Simulation summary

TiVSi4 in Amm2 (-1.2% biaxial strain in the (010) plane) was studied in PBEsol, where its mean atomic volume equals 13.1 Å³ per atom.
calcite-type GaBO3 (+3% biaxial strain in the (10-10) plane, other dimensions held) was studied in r2SCAN (remark: doubtful), where its harmonic average of the effective mass of holes over crystal directions equals 1.743 m0.
Within LDA, ordered Sn0.5Ge0.5Te in Pmn21 is found to have a mean atomic volume of 27.6 Å³ per atom.
Within PBE+D3(BJ), HfPtS4 in P2/m is found to have a mean atomic volume of 19.8 Å³ per atom.
Within PBE, NiSi in Pmmn (remark: doubtful: it includes the strain energy of another functional's geometry) is found to have an E − E(Pnma) of 51.74 meV per atom.
ordered Mg0.5Hg1.5SnSe4 in C2 was studied in GLLB-SC, where its calculated lowest direct band-gap energy E_dir equals 1.069 eV.
Within PBEsol, ordered InCl0.75Br0.25 in P4/mmm (at 1.5 GPa) is found to have a lattice parameter a of 3.720 Å, a cell length c of 14.77 Å, a mass per unit volume of 5.245 g cm⁻³, a mean nearest-neighbour distance of 3.201 Å, a shortest In–neighbor distance in the first coordination shell of 3.187 Å and a maximum distance from In to its first-shell neighbors of 3.946 Å.
Mo2Se3Te in P-6m2 (P3m1 order with 15% unlike pairs) was studied in SevenNet-0+D3(BJ) (machine-learned potential), where its frequency of the highest optical mode at Γ in the computed cell equals 343.9 1/cm and its energy difference ΔE with respect to the P3m1 arrangement having 6% dissimilar-atom pairs equals 0.880 meV per atom.